First-principles data

Calculations on a 5-layer stack of WS2 in AbA BaB CbC BaB AbA stacking (stacking listed bottom to top, anions in uppercase) with LDA (remark: not checked against measurements) yield an average electrostatic potential at the atoms of layer 2 relative to those of layer 1 (layers numbered from the bottom) of 13.0 mV, an average electrostatic potential at the atoms of layer 3 relative to those of layer 2 (layers numbered from the bottom) of 78.4 mV, an average electrostatic potential at the atoms of layer 4 relative to those of layer 3 (layers numbered from the bottom) of -78.4 mV and an average electrostatic potential at the atoms of layer 5 relative to those of layer 4 (layers numbered from the bottom) of -13.0 mV.
Calculations on a 5-layer stack of MoS2 in AbA BcB AbA CaC AbA stacking (sites lettered from the bottom, anions in capitals) with HSE06 on r2SCAN+rVV10 geometries (remark: not checked against measurements) yield an average electrostatic potential at the atoms of layer 2 relative to those of layer 1 (layers numbered from the bottom) of -42.2 mV, an average electrostatic potential at the atoms of layer 3 relative to those of layer 2 (layers numbered from the bottom) of 50.8 mV, an average electrostatic potential at the atoms of layer 4 relative to those of layer 3 (layers numbered from the bottom) of 50.7 mV and an average electrostatic potential at the atoms of layer 5 relative to those of layer 4 (layers numbered from the bottom) of -56.2 mV.
Calculations on 5-ML WSe2 with AbA/CaC/AcA/CbC/BcB interlayer registry (stacking listed bottom to top, anions in uppercase) with rev-vdW-DF2 with spin-orbit coupling (remark: not checked against measurements) yield an average electrostatic potential at the atoms of layer 2 relative to those of layer 1 (layers numbered from the bottom) of 60.0 mV, an average electrostatic potential at the atoms of layer 3 relative to those of layer 2 (layers numbered from the bottom) of 0.1 mV, an average electrostatic potential at the atoms of layer 4 relative to those of layer 3 (layers numbered from the bottom) of -51.1 mV and an average electrostatic potential at the atoms of layer 5 relative to those of layer 4 (layers numbered from the bottom) of -10.7 mV.
Calculations on a 5-layer stack of BN in Ab Bc Ca Ab Ca stacking (stacking listed bottom to top, anions in uppercase) with rev-vdW-DF2 (remark: not checked against measurements) yield an average electrostatic potential at the atoms of layer 2 relative to those of layer 1 (layers numbered from the bottom) of 163.0 mV, an average electrostatic potential at the atoms of layer 3 relative to those of layer 2 (layers numbered from the bottom) of 143.1 mV, an average electrostatic potential at the atoms of layer 4 relative to those of layer 3 (layers numbered from the bottom) of 134.0 mV and an average electrostatic potential at the atoms of layer 5 relative to those of layer 4 (layers numbered from the bottom) of -157.0 mV.